First-principles data

compound & symmetry & case & functional & remark & result \\
\hline
Ge1 P2 Se3 Y6 & P-1, no. 2 & V(Se)^{×} (site 2 of 2), 36-atom simulation cell & GGA-PBEsol & doubtful: it relaxed to a cell whose proportions differ from the given one's by over 8% & density of states within about 0.4 eV of the Fermi energy 0.314 states/eV per atom \\
Ti6C3O2 & C2/m & - & GGA-PBEsol & - & lowest optical-branch frequency at the BZ center (negative for an imaginary mode) 252.7 cm^-1 \\
gamma-MoC & P-6m2 & - & GGA-PBEsol & - & density of states within about 0.4 eV of the Fermi energy 0.229 states/eV per atom \\
Au1 Cu1 Zr1 & - & (100)-oriented slab, approximately 8 Å thick, with Ti on the outermost Au sites & GGA-PBEsol & - & total magnetic moment per atom 0.03 μB/atom \\
cubic BaMoO3 & - & - & GGA-PBEsol & - & density of states within about 0.4 eV of the Fermi energy 0.395 states/eV per atom \\
(11-20)-oriented Ba1 O6 Pt1 Te1 surface & P312, no. 149 & film thickness 5.3 Å & GGA-PBEsol & doubtful: the gap is so narrow that the bands may be crossed or inverted & theoretical E_g (direct) 0.095 eV \\
YRu2AsP & Fmm2 & - & GGA-PBEsol & - & theoretical bandgap energy 0.00 eV \\
Ca2 Ga4 Sr1 Zn5 & C2, no. 5 & - & SG4 & - & formation enthalpy -0.34 eV/atom \\